When orthorhombic TaNiH [Amm2] is calculated with MACE-MPA-0 (machine-learned potential) (remark: without LO-TO splitting), the maximum zone-center phonon frequency (no LO-TO splitting) is 1021 1/cm.
We ran PBE on simple cubic Bi and found that its mass per unit volume is 9.948 g/cm3, its mean nearest-neighbor separation is 3.267 Å, its lattice parameter along the a axis is 3.267 Å and its average nearest-neighbor distance at the 6-coordinate Bi site is 3.267 Å. In the lab, Bi (phase not stated) shows a density of 9.8 g/cm³ (solid phase).